Calculated properties

| formula | space group | case | theory | result |
|---|---|---|---|---|
| Ni3Y2S2 | R-3m | on the lattice of Ni3In2S2 | LDA | density of states within about 0.2 eV of the Fermi level 0.383 states/eV per atom |
| Sn2CuAg | Pmm2, no. 25 | - | PBEsol | density of states within about 0.2 eV of the Fermi level 0.368 states/eV per atom; Drude plasma energy (mean over directions) 7.204 eV; resistivity times mean free path, ρλ (mean over directions) 11.11 10⁻¹⁶ Ω m² |